At the r2SCAN level, orthorhombic Zr2VC3 (Immm) (at the lattice parameters of Zr2TiC3) shows an avg. NN distance rNN of 2.257 angstrom and a mean bond length between the V site and its 6 nearest neighbours of 2.249 angstrom. At the r2SCAN level, orthorhombic ScSi (Pnma) (at the lattice parameters of TiSi) shows an avg. NN distance rNN of 2.456 angstrom and a mean bond length between the Sc site and its 7 nearest neighbours of 2.623 angstrom. At the HSE06 level, trigonal In4P3As (P3m1) (+2.4% axial strain along [0001] at fixed cross-section) shows an avg. NN distance rNN of 2.588 angstrom, a shortest bond length from P to its first coordination sphere of 2.580 angstrom and a longest P bond length in the first coordination shell of 2.602 angstrom. At the r2SCAN level, triclinic ZnScAlSe3Te (P1) (at the lattice parameters of ZnGaAlSe3Te) shows an avg. NN distance rNN of 2.448 angstrom and a mean bond length between the Sc site and its 4 nearest neighbours of 2.601 angstrom. At the r2SCAN level, MoSi2-type Zr2Pd ([110]–[001] shear strain: +3%) shows an avg. NN distance rNN of 2.848 angstrom, a shortest bond length from Zr to its first coordination sphere of 2.848 angstrom and a longest Zr bond length in the first coordination shell of 3.702 angstrom. At the r2SCAN level, MgCO3 (P321) (+2% uniaxial strain along [0001], other dimensions held) shows an avg. NN distance rNN of 1.456 angstrom, a shortest bond length from Mg to its first coordination sphere of 2.104 angstrom and a longest Mg bond length in the first coordination shell of 2.143 angstrom. According to r2SCAN, tetragonal ZrGa (P4/mmm) (at the lattice parameters of ZrAl) has an avg. NN distance rNN of 2.992 angstrom and a mean bond length between the Ga site and its 12 nearest neighbours of 3.007 angstrom. At the r2SCAN level, rhombohedral ZnSe (R3m) (at the lattice parameters of ZnS) shows an avg. NN distance rNN of 2.332 angstrom and a mean bond length between the Se site and its 4 nearest neighbours of 2.334 angstrom. According to r2SCAN, trigonal Sb3AlN3P (P3m1) (at the lattice parameters of In3AlN3P) has an avg. NN distance rNN of 2.175 angstrom and a d_avg (Sb site to first-shell neighbours) of 2.310 angstrom. At the r2SCAN level, trigonal TiSn2O6 (P-31m) (at the lattice parameters of ZrSn2O6) shows an avg. NN distance rNN of 2.070 angstrom and a mean bond length between the Ti site and its 6 nearest neighbours of 2.059 angstrom. According to PBEsol, hexagonal CaCo3SnGe (P-6m2) (at the lattice parameters of CaRh3SnGe) has an avg. NN distance rNN of 2.617 angstrom and a mean bond length between the Co site and its 8 nearest neighbours of 2.696 angstrom. At the r2SCAN level, orthorhombic Cd2SnO4 (Imma) (at the lattice parameters of Mg2SnO4) shows an avg. NN distance rNN of 2.010 angstrom and a d_avg (Cd site to first-shell neighbours) of 2.104 angstrom. At the r2SCAN level, tetragonal Pt2CdCu (P4mm) (at the lattice parameters of Pt2AuCu) shows an avg. NN distance rNN of 2.686 angstrom and a mean bond length between the Cd site and its 12 nearest neighbours of 2.792 angstrom. At the HSE06 level, InAuO2 (P63/mmc) (remark: doubtful: two programs disagree under PBEsol) shows an avg. NN distance rNN of 2.077 angstrom and a c lattice constant of 12.31 angstrom. At the r2SCAN level, trigonal SrMgCu2Si2 (P-3m1) (at the lattice parameters of SrMgPt2Si2) shows an avg. NN distance rNN of 2.647 angstrom and a mean bond length between the Cu site and its 7 nearest neighbours of 2.612 angstrom. At the r2SCAN level, orthorhombic Au2Cu (Immm) (at the lattice parameters of Au2Ag) shows an avg. NN distance rNN of 2.841 angstrom and a mean bond length between the Cu site and its 12 nearest neighbours of 2.904 angstrom. According to r2SCAN, cubic LiTaPtHg (F-43m) (at the lattice parameters of LiTaPtZn) has an avg. NN distance rNN of 2.658 angstrom and a mean bond length between the Hg site and its 8 nearest neighbours of 2.658 angstrom. At the r2SCAN+D3(BJ) level, rhombohedral YCdNS (R-3m) (at the lattice parameters of YZnNS) shows an avg. NN distance rNN of 2.405 angstrom and a mean bond length between the Cd site and its 4 nearest neighbours of 2.363 angstrom. According to r2SCAN, tetragonal CsCdTlF4 (I4mm) (at the lattice parameters of CsMgTlF4) has an avg. NN distance rNN of 2.344 angstrom and a mean bond length between the Cd site and its 6 nearest neighbours of 2.145 angstrom. At the r2SCAN level, GaAl4N2As3 (I-4m2) (on the lattice of GaAl4N2P3) shows an avg. NN distance rNN of 2.113 angstrom and a mean bond length between the As site and its 4 nearest neighbours of 2.332 angstrom. At the r2SCAN level, orthorhombic NbPt2 (Immm) ([100]–[001] shear strain: +1.5%) shows an avg. NN distance rNN of 2.795 angstrom, a shortest bond length from Nb to its first coordination sphere of 2.795 angstrom and a longest Nb bond length in the first coordination shell of 2.859 angstrom. According to HSE06, rhombohedral Cd4MgSe5 (R-3m) (at the lattice parameters of Ca4MgSe5) has an avg. NN distance rNN of 2.916 angstrom and a mean bond length between the Cd site and its 6 nearest neighbours of 2.936 angstrom. According to r2SCAN+D3(BJ), orthorhombic P4Se3 (Pnma) (at the lattice parameters of As4Se3) has an avg. NN distance rNN of 2.242 angstrom and a mean bond length between the P site and its 3 nearest neighbours of 2.243 angstrom. According to r2SCAN, WC-type MoN (P-6m2) (+2.25% shear strain between [1-100] and [11-20]) has an avg. NN distance rNN of 2.169 angstrom, a shortest bond length from N to its first coordination sphere of 2.169 angstrom and a longest N bond length in the first coordination shell of 2.189 angstrom.